alpha-Ga, axes a < c < b
functional: RPBE + Boltzmann transport with electron-phonon scattering
phonon-limited electrical resistivity along a at 295 K: 9.39 μΩ cm
phonon-limited electrical resistivity along b at 295 K: 56.8 μΩ cm
electrical resistivity due to phonon scattering at 295 K, current along c: 20.3 μΩ cm
electron-phonon resistivity ρe-ph at 295 K (inverse of the orientationally averaged conductivity): 17.3 μΩ cm
carrier mean free path of the electrons at 295 K, as the ρλ product over the electron-phonon resistivity: 9.51 nm

monoclinic HfO2, N_O-F_i complex, -1 charge state, spin-1/2, at the O site with 3 Hf neighbors at an average distance of 2.08 Å, near-C1 symmetry
functional: HSE06
remark: this charge is never the stable one
combined contribution of all fluorine atoms to the net spin magnetisation: 0.08 electrons
combined contribution of all hafnium atoms to the net spin magnetisation: 0.01 electrons
combined contribution of all nitrogen atoms to the net spin magnetisation: 0.80 electrons
combined contribution of all oxygen atoms to the net spin magnetisation: 0.11 electrons

4H-SiC in P63mc, Cu on Si's site, 4H polytype, hexagonal (h) Si site, neutral, 3 unpaired electrons, 1e20 defects/cm³
functional: r2SCAN + T-matrix and Boltzmann transport
remark: this method missed its lab check; leaves out scattering by the defect's spin or reorientation
mean phonon-defect scattering rate at 2 THz (force-constant perturbation only): 0.12 ns⁻¹
mean phonon-defect scattering rate at 3 THz (force-constant perturbation only): 0.60 ns⁻¹
mean phonon-defect scattering rate at 4 THz (force-constant perturbation only): 2.0 ns⁻¹
mean phonon-defect scattering rate at 6 THz (force-constant perturbation only): 19 ns⁻¹
mean phonon-defect scattering rate at 8 THz (force-constant perturbation only): 140 ns⁻¹
mean phonon-defect scattering rate at 12 THz (force-constant perturbation only): 90 ns⁻¹

low-density non-crystalline InGaZnO4 (mass density 5.24 g/cm³), O atom (bonded to 2 In, 1 Ga and 1 Zn; 2.97 Å from the defect) at an O vacancy holding two H (charge +2; as one H on metal and a hydroxyl; the missing O was bonded to 2 In and 1 Ga; nearest metals Ga at 1.8 Å, In at 2.3 Å, In at 2.4 Å, Ga at 3.2 Å and In at 3.4 Å)
functional: HSE06 on r2SCAN geometries
remark: such values missed their lab check; a learned potential made the glass
nuclear quadrupole coupling constant C_Q of ¹⁷O: -4.26 MHz

CH2NH2* → CH2* + NH2* on Ni-terminated δ-Ni2Si(100) (lattice parameters b < a < c)
functional: r2SCAN+rVV10//rev-vdW-DF2
remark: not checked against measurements
reaction energy at infinite separation of the adsorbed species: -0.34 eV

interstitial O in amorphous In-Ga-Zn oxide (In:Ga:Zn = 1:1:4), at a site where it rests at charge 0 as a peroxide ion, with O bonded to Zn at 2.03 Å, Zn at 2.10 Å, Zn at 2.11 Å, and O bonded to Zn at 1.96 Å, In at 2.26 Å
functional: r2SCAN
remark: a learned potential made the glass; not checked against measurements, and a related check on crystals missed; one site in one model
(0/2-) CTL above the VBM: 0.67 eV

Mo native oxide, modeled as a-MoO3 with 4.1 OH/nm², reaction O-H* + Ru(tmm)(CO)3 → O-Ru(CO)3(tmm·H)* (Ru(tmm)(CO)3 = tricarbonyl(trimethylenemethane)ruthenium) at a full inhibitor layer of acetic acid (bound by AcOH + OH* → C2H3O2* + H2O; 4.1 per nm²), less one molecule per cell,, slab cell with a surface area of 1.46 nm²
functional: HSE06-D3(BJ)//r2SCAN+rVV10
remark: not checked against measurements; a structure isn't fully relaxed; from a constrained structure, not a true saddle; one patch of a glass that a learned potential made; the reference layer relaxed to a lower form
apparent activation energy relative to the separated reactants: 0.54 eV
activation energy from the adsorbed state: 1.12 eV
inhibitor-induced shift in transition-state energy (inhibited minus uninhibited surface, each at its best site): 0.55 eV

the reaction N2* → 2 N* on Mo/N-terminated β-Mo2N(001)
functional: r2SCAN+rVV10//rev-vdW-DF2
remark: the same calculation in rev-vdW-DF2 missed its lab check; the barrier may be too low, as DFT didn't follow the whole path
ETS − EIS, with the adsorbed reactant as initial state: 1.47 eV
ETS − E(gas-phase reactant): -0.05 eV

Al(CH3CH(CH2)CH3)2F/RhAl(110) (Al/Rh termination)
functional: detailed balance with unit sticking on r2SCAN+rVV10//rev-vdW-DF2
remark: the same calculation in rev-vdW-DF2 missed its lab check on binding energies
desorption rate constant at 200 °C, log10(k/s⁻¹): -6.3
desorption rate constant at 300 °C, log10(k/s⁻¹): -1.8
desorption rate constant at 400 °C, log10(k/s⁻¹): 1.3

aqueous cleavage of the Si-N bond of Si(SiH3)(NH2)2-NHSiH3 (a cluster model of silicon-rich nitride) by HF with H3O⁺, 3 extra explicit H2O, [preassociated etchant] = 1 M, associative mechanism
functional: ωB97M-V/SMD//B3LYP-D4
remark: this method missed its lab check; in ωB97M-V/SMD it lies below a neighboring minimum, so is no barrier from that side
first transition-state free energy referenced to the reactants at infinite separation (silicon–fluorine bond formation, 25 °C): -22.7 kJ mol⁻¹
Gibbs free energy change at 25 °C from the isolated reactants to the third transition state (transfer of hydrogen): -70.1 kJ mol⁻¹

Ru(0001) slab carrying a complete H adlayer in the fcc hollows, reaction MoCl5 → MoCl4* + Cl*, slab cell with a surface area of 1.01 nm²
functional: RPBE//r2SCAN+rVV10
remark: not checked against measurements
adsorbed-product state energy with respect to the isolated reactants (with annealing of the surface): 0.58 eV

wurtzite GaN alloyed with Zn and Ti at 8.33% and 8.33% of the cation sites, respectively, (0001)-oriented film at -2% biaxial strain, single Ga40Zn4Ti4N48 special quasirandom structure
functional: PBEsol
remark: not checked against measurements
piezoelectrically stiffened longitudinal sound velocity along the c axis: 7.94 km s⁻¹

CaGeNi in P4/nmm, No. 129, cell and coordinates from the r²SCAN meta-GGA
functional: LAK
product of bulk resistivity and electron mean free path for current along a, with constant mean free path: 9.28 ×10⁻¹⁶ Ω m²
resistivity–mean free path product for transport along c, constant-λ approximation: 29.5 ×10⁻¹⁶ Ω m²
product of bulk resistivity and electron mean free path ρ0λ (constant λ, conductivity averaged over directions): 12.0 ×10⁻¹⁶ Ω m²

monoclinic O2Zr in P21/c, No. 14, Pb_Zr center, charge -2, atom: Zr with 7 O at 1.96 to 2.28 Å, 4.0 Å from the defect
functional: HSE06 ΔSCF on r2SCAN geometries
remark: such values missed their lab check, which had only other elements
ΔBE(Zr 3d) vs. defect-free bulk: -0.62 eV

an N vacancy with added O near the interface of SiO2 on the polar faces of GaN, 1.3 Å into the GaN from interface 1, the Ga face, (0001), of GaN against SiO2
functional: r2SCAN
remark: one site in one model; shallow levels aren't counted; a charge that is stable in HSE06 wasn't tried in r2SCAN
charge state with the lowest formation energy at every Fermi level in the GaN gap: 1 e

the gas-phase dissociative ionization e⁻ + CFClBrI → CClBrI + F⁺ + 2 e⁻
functional: ωB97M-V//ωB97X-D3(BJ)
thermochemical threshold at 0 K: 21.87 eV

beta-N4Si3, As_Si center, total magnetic moment 0 μB for q = -1 and 1 μB for q = -2
functional: HSE06
remark: it has rearranged away from the named sites; one charge is never the lowest (negative U); such values missed their lab check
relaxation energy in charge state -1, from the equilibrium geometry of charge state -2: 1.75 eV
SHR in charge state -1, from the geometry of charge state -2: 34
ħΩ (charge -1, -1/-2 configuration coordinate): 48 meV
relaxation energy in charge state -2, from the equilibrium geometry of charge state -1: 1.38 eV
SHR in charge state -2, from the geometry of charge state -1: 42
ħΩ (charge -2, -1/-2 configuration coordinate): 29 meV

O atom elimination from MnOCl2 upon gas-phase electron capture to leave the MnCl2⁻ anion
functional: PBE0-D3(BJ)//ωB97X-D3(BJ)
remark: not checked against measurements
thermochemical threshold at 0 K: 0.96 eV

GaAs in F-43m, under a constant hydrostatic pressure of 4 GPa, in tension along [100], other stresses relaxed, stress and strain counted from the hydrostatic state
functional: r2SCAN
true stress at 30% elongation: 23.9 GPa
true stress at 32.5% elongation: 23.4 GPa

P-doped silica glass (PSG, atomic P/Si = 1/8, Si32P4O74 supercell), one NO molecule, at the transition state in one cell's bottleneck window, ringed by 9 silicon, 1 phosphorus and 10 oxygen atoms, centered 2.04 Å from the nearest atom of the unperturbed matrix, closest approach 2.55 Å between nitrogen and oxygen
functional: r2SCAN+rVV10
remark: the glass is a bond-switching model; the search can miss sites where the gas takes an electron or reacts
QTAIM charge of the molecule: -0.05 e
molecular spin moment ratio μ_mol/μ_free: 0.97
molecular bond length: 1.169 Å
Δr_max of the host atoms: 0.57 Å
glass strain energy: 0.35 eV

amorphous In-Ga mixed oxide with a molar In-to-Ga ratio of 1:1, O atom (bonded to 3 In and 1 Ga; 3.16 Å from the defect) at an O vacancy holding one H (charge +1; as H on metal; the missing O was bonded to 1 In and 3 Ga; nearest metals Ga at 1.8 Å, In at 2.0 Å, Ga at 2.5 Å, Ga at 2.7 Å and Ga at 3.0 Å)
functional: r2SCAN
remark: such values missed their lab check; a learned potential made the glass
nuclear quadrupole coupling constant C_Q of ¹⁷O: 3.70 MHz
η (EFG): 0.76

amorphous In-Ga mixed oxide with a molar In-to-Ga ratio of 3:1, random O atom, pristine structure
functional: r2SCAN with half a core hole
remark: such values missed their lab check; a learned potential made the glass
average O K-edge NEXAFS onset energy (5 sites each bonded to 3 In and 1 Ga, 0.25 Mb cross-section criterion, 1 eV broadening, aligned using the experimental ZnO peak): 532.02 eV
6-site average of the K-shell photoabsorption threshold Eth of O in 4-fold In coordination (0.25 Mb crossing, 1 eV smearing, calibrated to the experimental ZnO peak position): 531.64 eV
average O K-edge NEXAFS onset energy (6 sites each bonded to 1 In and 2 Ga, 0.25 Mb cross-section criterion, 1 eV broadening, aligned using the experimental ZnO peak): 532.29 eV
center of gravity of the O K-edge absorption from 528 to 548 eV (mean of 32 sites, 1 eV broadening, energy scale calibrated to the measured ZnO peak): 538.56 eV
O K-edge absorption centroid (528–548 eV, 1 eV broadening, calibrated to the measured ZnO peak, minimum over 32 sites): 538.01 eV
centroid energy Ec of the O K-edge X-ray absorption spectrum (integration window 528–548 eV, 1 eV broadening, measured ZnO peak as energy calibrant, largest value for 32 sites): 539.19 eV

process CF3CF2CH3(g) + e⁻ → CF3CF2CH2(g) + H⁺(g) + 2e⁻, parent molecule: 1,1,1,2,2-pentafluoropropane
functional: CCSD(T)//ωB97X-D3(BJ)
thermochemical threshold at 0 K: 18.07 eV

initially clean AlN(10-10) with 6.5 adsorbed HCl molecules per nm², A = 0.93 nm² per surface cell
functional: r2SCAN+rVV10
mean net atomic charge (Bader) before modification, surface Al that gains 1 added Cl neighbors: 2.43 e
post-modification mean Bader charge of surface Al bound to 1 added Cl: 2.50 e
starting mean length of the surviving Al–N back bonds at surface Al to which 1 added Cl will be bonded: 1.810 Å
⟨d(Al–N)⟩ of the intact back bonds after modification for surface Al bonded to 1 of the added Cl atoms: 1.891 Å